Calculated properties

We ran r2SCAN0 on rhombohedral In1 N4 Y3 [R-3m] (uniaxial strain ∥ [0001]: -2.4%) and found that its computed electronic band gap is 2.85 eV. We ran PBE on orthorhombic Ba1 O3 Y1 [Imma] and found that its crystal density is 5.332 g/cm^3, its ⟨dNN⟩ is 2.332 angstrom, its lattice constant a is 6.187 angstrom, its b-axis lattice constant is 8.819 angstrom, its cell parameter along the c axis is 6.261 angstrom and its average distance from the Y site to its 6 nearest neighbors is 2.253 angstrom. When hexagonal Au1 In1 Te1 [P6_3/mmc] is calculated with PBEsol, the crystal density is 9.265 g/cm^3, the ⟨dNN⟩ is 2.958 angstrom and the average distance from the In site to its 6 nearest neighbors is 3.404 angstrom. We ran PW91 on trigonal Au2 O4 Pb1 Sn1 [P-3m1] and found that its mean density of states in a window of roughly ±0.2 eV centred on EF is 0.365 states/eV per atom. When orthorhombic Al1 Ga1 Ta2 [Pmmm] ((001) biaxial strain, ε = -2.25%) is calculated with LDA, the mean density of states in a window of roughly ±0.2 eV centred on EF is 0.402 states/eV per atom and the ⟨vF⟩ is 5.664 10⁵ m/s. We ran PBEsol on tetragonal Mg2 S1 Se1 [P-4m2] (uniaxial strain ∥ [001]: -1.6%) (remark: without LO-TO splitting) and found that its ω_max(Γ) is 325 cm^-1. We ran AM05 on hexagonal Mn3 Sn2 Ta3 [P-6m2] and found that its E_f is 0.12 eV per atom. We ran PBEsol on trigonal C1 Nb1 Ta1 [P3m1] (remark: doubtful: it includes the strain energy of another functional's geometry) and found that its E_f is -0.60 eV per atom. We ran r²SCAN on Zr2V3W4Mo [Cmm2] (+3% uniaxial strain along [010], other dimensions held) and found that its mean density of states in a window of roughly ±0.2 eV centred on EF is 0.921 states/eV per atom, its strain energy Es is 12.84 meV/atom and its uniaxial normal stress (compression negative) is 8.679 GPa. When rhombohedral Ge1 Hg1 O3 [R32] ((0001) biaxial strain, ε = -1%) is calculated with PBEsol, the atomic volume is 11.6 Å³ per atom. We ran PBE on a sheet of Sn2ZrS6 (on the lattice of Sn2GeS6) and found that its ⟨dNN⟩ is 2.572 angstrom, its thickness between the outermost atoms is 3.020 angstrom and its average distance from the Zr site to its 6 nearest neighbors is 2.584 angstrom. When tetragonal As1 Mn3 Ni1 [P4/mmm] is calculated with PET-OMat-S (machine-learned potential) (remark: not the ground state), the elastic stiffness constant C11 is 242.7 GPa, the elastic stiffness constant C12 is -1.93 GPa, the elastic stiffness constant C13 is 17.45 GPa, the elastic stiffness constant C33 is 252.6 GPa and the elastic stiffness constant C44 is -1.51 GPa.